r²SCAN run on Mo3Si (Pm-3n, No. 223), Cl diffusing interstitially, Cl surrounded by 3 Mo and 2 Si at the rate-determining saddle point for three-dimensional diffusion finished: closest Cl-Mo contact = 2.20 angstrom, closest Cl-Si contact = 2.43 angstrom, separation of the chlorine atom from the closest ideal Cl-neighboring molybdenum lattice site = 1.73 angstrom, Cl jump distance = 1.45 angstrom